Calculated properties

1. Ge5 Si2 Sn5 (space group Cm): PET-OMat-S (machine-learned potential) volume 28.1 Å³/atom
2. Al1 Ga4 In1 N6 (space group P3m1): GFN1-xTB (tight binding) lowest optical phonon at the zone centre (negative if imaginary) 47.45 cm⁻¹
3. LaYO3 (space group P3m1): LDA volume 14.2 Å³/atom
4. zirconium disulfide, free-standing 2D crystal: PBE lowest optical phonon at the zone centre (negative if imaginary) 145.9 cm⁻¹
5. Al1 Mn3 (space group I4/mmm), at the lattice parameters of Mn3Ga: PBEsol mean distance to the nearest neighbour 2.548 Å, mean distance from the Al site to its 12 nearest neighbours 2.578 Å
6. Mn3Ni (space group Pm-3m): PET-OMat-S (machine-learned potential) formation energy -0.06 eV/atom
7. Al2 C1 S1 (space group R-3m): PW91 density of states within about 0.2 eV of the Fermi level 0.033 states/eV per atom
8. Ga1 N5 Sc2 Y2 (space group I4/mmm): PET-OMAD-S (machine-learned potential) volume 12.3 Å³/atom